Simulation summary

Task: estimate the r2SCAN+rVV10 result for TaPt5 (space group Cmmm).
Answer: density of states N(E) averaged over approximately EF ± 0.2 eV 0.684 states/eV per atom